Simulation summary

PBEsol at r2SCAN's lattice gives interstitial Al in diamond cubic Si in Fd-3m (charge +2, Td symmetry) an average Al–Si bond length (4 bonds of the defect Al, 64-site supercell, single k-point) of 2.486 Å.